PBE0-D3(BJ) on r2SCAN+rVV10 geometries predicts that the reaction Si-O + H2O → Si-OH + H-O of one molecule with one Si-O bond in porous organosilicate glass (SiCOH) with two methyl groups to three Si (modelled as Si27C18O45H54) (at one 1.61 Å bond picked for a low transition state, with the attacked Si bonded to 4 O, and the leaving O to 2 Si at an angle of 148° to the bond) (remark: barely checked against measurements; the glass is a bond-switching model; probably about 0.2 eV too low, to judge by coupled cluster on molecules) has an E(TS) − E(free molecule) − E(empty glass) of 1.07 eV and an Ea (from the molecule's lowest state next to the bond) of 1.36 eV. optB88-vdW//r2SCAN+rVV10 predicts that the reaction HfCpCl3 → Hf(C5H5)Cl2* + Cl* (HfCpCl3 = trichloro(cyclopentadienyl)hafnium) at a full inhibitor layer of aniline (bound by aniline → C6H6N* + ½ H2; 5.4 per nm²), less one molecule per cell, on clean Cu(111) (1.48 nm² surface unit cell) (remark: not checked against measurements) has a transition-state energy relative to the separated reactants of 1.40 eV, an activation barrier from the adsorbed state of 2.12 eV, an inhibitor-induced shift in transition-state energy (inhibited minus uninhibited surface, each at its best site) of 2.03 eV and a final-state energy with products adsorbed, relative to reactants at infinite separation of 0.03 eV.